First-principles data

Formula & Case & Functional & Remark & Stable charge across the gap of amorphous InGaZn4O7 [e] \\
\hline
O vacancy near the amorphous Al2O3/amorphous InGaZn4O7 interface & 1.3 Å into the amorphous Al2O3 from interface 2, at a site bonded to 2 Al + 1 In & HISS & one site in one model; shallow levels aren't counted; includes a wider rearrangement of the stack; a lower structure may be missing & 2 \\